[rev-vdW-DF2] the reaction MoF6* → MoF5* + F* on Mo(110) precovered with 10.7 F per nm², 1.12 nm² cell (remark: this method missed its lab check on clean surfaces' barriers; the layer has a lower arrangement that the search missed; the layer rearranges into a higher form than its reference, and a lower one may exist; DFT didn't follow the whole path; the clean surface's value is doubtful): coverage-induced shift of the transition-state energy from its clean-surface value, both relative to the gas phase = 0.54 eV